When BF<sub>3</sub>(ads) on Ir(111) is calculated with rev-vdW-DF2, the F-B bond length within the adsorbate is 1.32 Å.